Computed values

Sn3STe2 (P3m1) (P3m1 order with 17% unlike pairs) was studied in r2SCAN meta-GGA, where its DOS near E_F (about ±0.4 eV) equals 0.063 states/eV per atom.
Within DFT-LDA, Ag4Ru (P-1, no. 2) (remark: not the ground state) is found to have a DOS near E_F (about ±0.4 eV) of 0.893 states/eV per atom and a largest on-site spin moment of 0.775 μ_B.
Within DFT (PBE), spinel iron thiochromite (Fd-3m, no. 227) ((001)-plane biaxial strain: -1.5%, cell clamped out of plane) (remark: not the ground state; doubtful) is found to have a DOS near E_F (about ±0.4 eV) of 0.675 states/eV per atom and an electron spin polarization in an energy window around E_F of -34.61 %.
WInO3 (Pm-3m, no. 221) (initial space group R3c) was studied in LAK (remark: doubtful), where its DOS near E_F (about ±0.4 eV) equals 0.248 states/eV per atom.
B2NAs (P3m1, no. 156) (under 2 GPa pressure) was studied in GFN1-xTB (tight binding), where its DOS near E_F (about ±0.4 eV) equals 0.194 states/eV per atom.
Within PW91, Nb4CAs3 (P3m1, no. 156) is found to have a DOS near E_F (about ±0.4 eV) of 0.527 states/eV per atom.
tungsten triselenide (P-42_1m, no. 113) was studied in DFT-LDA, where its DOS near E_F (about ±0.4 eV) equals 0.614 states/eV per atom.
Within DFT (PBE), NbMnB2 (Amm2) (spins ferromagnetic) is found to have a DOS near E_F (about ±0.4 eV) of 0.513 states/eV per atom, an electron spin polarization in an energy window around E_F of 29.73 % and a largest on-site spin moment of 1.937 μ_B.